Simulation summary

- ThSi2-type barium digermanide, (110) facet, 5.0 Å film: BLYP work function Φ 2.0 eV
- h-TiAl2, (010) facet, 6.0 Å film: DFT-r2SCAN work function Φ 4.3 eV
- 1T-titanium diselenide, 2D form, 2 layers: r2SCAN+rVV10 work function Φ 5.5 eV
- D022 titanium trialuminide, (100) facet, 11.5 Å film: DFT (LDA) work function Φ 4.4 eV
- Zr2Ti2S5Se3, sheet: DFT-PBE work function Φ 5.5 eV
- ordered Hf0.5Zr0.5N [No. 187], (11-20) facet, 4.8 Å film: DFT-PBEsol work function Φ 3.7 eV
- B20 CoSi [P213], (001) surface, 8.9 Å film: DFT-PBE work function Φ 4.5 eV [observed: CoSi (P213): work function 4.87 eV (polycrystal)]
- half-Heusler yttrium platinum antimonide, (110) facet, 6.9 Å film: LAK (remark: doubtful) work function Φ 3.7 eV
- niobium disulfide [No. 141], (001) facet, 11.9 Å film: RPBE work function Φ 5.0 eV
- AgAl [No. 10], (100) facet, 8.6 Å film: PBE+D3 work function Φ 4.2 eV
- HfTi3N2 [Amm2], (010) surface, 3.5 Å film: DFT-PBE work function Φ 3.5 eV
- YSc2N3 [No. 71], (001) facet, 4.9 Å film: HSEsol work function Φ 3.5 eV
- MoPt, (100) slab, about 9 Å thick ({0001} on the underlying hexagonal axes), with Fe for the outermost Mo: DFT-PBEsol work function Φ 4.9 eV
- Au2InGa2, (0001) film, about 13 Å thick (on the ordered crystal's own axes): DFT (LDA) work function Φ 4.4 eV
- ordered PtSe1.75Te0.25, Sb(Se) (site 6 of 7) in a sheet, 7.14% Sb: DFT-PBEsol (remark: doubtful) work function Φ 5.1 eV
- ZrMoN2 [P-6m2], (11-20) surface, 6.0 Å film: rev-vdW-DF2 work function Φ 3.8 eV
- LiCu3 [I4/mmm], (100) surface, 3.6 Å film: PBEsol+D3(BJ) work function Φ 3.7 eV
- SrCuNiAs2 [No. 119], (100) facet, 4.1 Å film: DFT-PBEsol work function Φ 3.7 eV
- theta-Al2Cu [I4/mcm], (100) surface, 12.2 Å film: DFT-PBE work function Φ 4.4 eV
- germanium monosulfide, I(S) in a sheet, 1 in 16: LAK work function Φ 3.3 eV
- PtTe, (10-10) slab, about 7 Å thick: DFT-PBE work function Φ 4.6 eV
- ordered PtGe0.5Si0.5 [No. 26], (010) facet, 12.2 Å film: DFT-PBE work function Φ 4.6 eV
- Zr2Si [I4/mcm], (101) surface, 10.3 Å film: DFT (LDA) work function Φ 3.6 eV
- Hf2SiSn [P21/m], (010) surface, 7.8 Å film: DFT-PBE work function Φ 3.8 eV